At the DFT-PBEsol level, neutral hydrogen at an interstitial site in Ga₃In₄Sr in P4/mmm, tetragonal (periodic cell with 32 atoms) shows a density of states within about 0.4 eV of the Fermi level of 0.344 states/eV per atom.
At the DSH level, Pb substituting for Mg in Ba2MgUO6 in Fm-3m (1 in 4) shows a calculated gap between filled and empty levels of 3.283 eV.
According to HSEsol, lead replacing gallium in GaRhU in P-62m, hexagonal (Pb doping level: 16.7%) has a density of states within about 0.4 eV of the Fermi level of 0.480 states/eV per atom, a spin polarisation near the Fermi level of -1.89 %, a net spin moment of the cell of 13.81 μB and a largest spin moment on one atom of 1.967 μB.
According to SevenNet-l3i5 (machine-learned potential), HfCo₂SiGe in Cmcm, orthorhombic has a shear modulus (Hill average) of 46.58 GPa, a Young's modulus (Hill average) of 128.6 GPa, a highest zone-centre vibration of the computed cell of 412.1 cm⁻¹, an energy of mixing from Co2HfSi2 and Co2HfGe2 in the I4/mmm structure of -15.06 meV/atom, a Poisson's ratio (Hill average) of 0.380 and a longitudinal speed of sound in a polycrystal of 5.044 km/s.